DFT results

We ran TPSS on InBGa$_4$Al$_6$Sb$_{12}$ (Cm) (remark: doubtful: it includes the strain energy of another functional's geometry) and found that its energy of mixing from InGa2Al3Sb6 and BGa2Al3Sb6 in the Cm structure is 3.435 meV/atom.